Simulation summary

When diamond(100)-(2×1), with one H on each dimer atom, after replacing 1.0 H per nm² by Br (1.01 nm² cell) is calculated with r2SCAN+rVV10 (remark: from a provisional projection), the mean ICOHP of the intact C–C back bonds before modification, for surface C bonded to 1 Br of the added atoms is -10.08 eV and the mean ICOHP of remaining carbon–carbon back bonds after the modification at surface C attached to 1 added Br is -10.26 eV.